Formula	Space group	measured	Method	Result
BaSr₂Ag₆	P6/mmm, #191	-	r2SCAN	stiffness matrix element C11 78.2 GPa; stiffness matrix element C12 46.4 GPa; stiffness matrix element C13 25.0 GPa; stiffness matrix element C33 42.3 GPa; stiffness matrix element C44 18.6 GPa
KH2PO4	P-1	KH2PO4 (tetragonal, I-42d): bulk modulus 26.7 GPa (single crystal, 293 K, Reuss value from single-crystal elastic constants)	r2SCAN	pressure coefficient of the band gap dE_g/dP 157 meV/GPa; calculated volumetric deformation potential of the energy gap -4.25 eV; calculated change in the smallest direct energy gap per unit volumetric strain -4.29 eV; bulk modulus B 27.1 GPa
La₂Ga₃Ge	P-6m2, #187	-	r2SCAN	small-sphere absorption in water over the 400–700 nm range 15 μm²/μm³; small-sphere absorption in water over the 700–1350 nm range 4.3 μm²/μm³
Zr₄C₂BiSb	P-6m2, #187	-	r2SCAN	shortest Zr–C bond length 2.33 Å; shortest Zr–Sb bond length 3.01 Å; shortest Zr–Bi bond length 3.14 Å
NiPdPtZn	I-4m2, #119	-	r2SCAN	nickel site moment 1.00 μ_B; palladium site moment 0.18 μ_B; platinum site moment 0.21 μ_B
LaSbO₂Se	Cmcm, #63	-	r2SCAN	pressure coefficient of the band gap dE_g/dP 38.2 meV/GPa; calculated volumetric deformation potential of the energy gap -3.12 eV; calculated change in the smallest direct energy gap per unit volumetric strain -4.26 eV; bulk modulus B 81.7 GPa
ZrBe₁₃	Fm-3c, #226	-	r2SCAN	small-sphere absorption in water over the 400–700 nm range 12 μm²/μm³; small-sphere absorption in water over the 700–1350 nm range 8.7 μm²/μm³
NaLiLu₂F₈	Cmcm, #63	-	r2SCAN	m*_DOS (electrons) 0.59 m₀; conduction band effective density of states N_c at 300 K 1.1e+19 per cm³; energy offset of the second conduction band from the first 1.30 eV; valence-band hole effective mass 37 m₀; m_dh* 24 m₀; effective valence band density of states (300 K) 3e+21 per cm³
NiPdZn₂	P4/mmm, #123	-	r2SCAN	volume 12.8 A^3/atom
CuAu₆	P4/mmm, #123	-	r2SCAN	small-sphere absorption in water over the 400–700 nm range 27 μm²/μm³; small-sphere absorption in water over the 700–1350 nm range 2.8 μm²/μm³
LaPdGa₃	I4mm, #107	-	r2SCAN	small-sphere absorption in water over the 400–700 nm range 17 μm²/μm³; small-sphere absorption in water over the 700–1350 nm range 4.8 μm²/μm³
La3SnO	Cmmm	-	r2SCAN+rVV10	zz component of the Sn electric-field-gradient tensor in its principal axis system 7.73 ×10²¹ V/m²; quadrupole asymmetry parameter for tin 0.43; zz component of the O electric-field-gradient tensor in its principal axis system -2.60 ×10²¹ V/m²; quadrupole asymmetry parameter for oxygen 0.04; magnitude of the O quadrupole coupling constant 1.61 MHz; highest pure quadrupole resonance frequency of oxygen 0.483 MHz
BaVAs₂O₈	P2₁/c, #14	-	r2SCAN+U shifted to the HSE06 gap	refractive index at 12° from [001] at a wavelength of 589 nm 1.79; RI at 589 nm (along b) 1.84; principal refractive index at 589 nm (37° from a) 1.85
Sr2AgIn3Al4	P-4m2	-	r2SCAN	unscreened free-electron (Drude) plasma energy 4.20 eV; minimum unscreened plasma energy over polarizations 1.76 eV; position of the lowest plasmon resonance 11.87 eV; solar absorptance α_s (opaque) 41 %; VLT (10 nm film) 17 %; hyperbolic spectral bandwidth Δ(ħω) 0.32 eV
Ag4GaAl2	P3m1	-	r2SCAN	small-sphere absorption in water over the 400–700 nm range 9.9 μm²/μm³; small-sphere absorption in water over the 700–1350 nm range 3.0 μm²/μm³
Ni₅RhZn₆	Cmmm, #65	-	r2SCAN	worst-axis ρ_0λ 13.5 ×10⁻¹⁶ Ω m²
Cu5ZnGa2	I4/mmm	-	r2SCAN	reflectance at 450 nm 60 %; reflectance at 550 nm 73 %; reflectance at 633 nm 73 %; reflectance at 650 nm 73 %
FeNi9Al2	P4/mmm	-	r2SCAN	shortest Fe–Ni bond length 2.47 Å; Ni–Ni nearest-neighbor distance 2.47 Å; shortest Ni–Al bond length 2.49 Å
Ca₃Zn₂	Immm, #71	-	r2SCAN	Zn–Zn nearest-neighbor distance 2.49 Å; shortest Ca–Zn bond length 3.20 Å
NbMoSe₄	P-6m2, #187	-	r2SCAN+rVV10	ratio of bulk to shear moduli (K/G) 1.71; longitudinal sound velocity v_L 3.59 km/s; transverse elastic wave velocity v_t 2.06 km/s; Debye-averaged speed of sound 2.29 km/s; Debye temp. 245 K; theoretical minimum κ_L 0.56 W/(m K)
PdAsO4	Cm	-	HSE06	magnitude of the largest Pd magnetic moment within atomic spheres 0.55 μ_B
NiGaSi	P4/nmm, #129	-	r2SCAN	real permittivity ε′ at 633 nm -0.33; imaginary permittivity ε″ at 633 nm 7.2
ZrMnCoSi₂	I-4m2, #119	-	r2SCAN	magnetic moment per atom 0.90 μ_B/atom
Sc₂HfZr₄	R3m, #160	-	r2SCAN	bulk modulus B 82.8 GPa